{"formula": "Mn diffusion along the Σ17 (410)[001] symmetric tilt grain boundary in fcc Cu", "xc": "RPBE", "remark": "the same calculation in r2SCAN missed its lab check", "migration barrier of the pair of substitutional Mn and a vacancy on Cu sites (along [001]) [eV]": 0.80, "migration barrier of the pair of substitutional Mn and a vacancy on Cu sites (along [1-40]) [eV]": 1.24}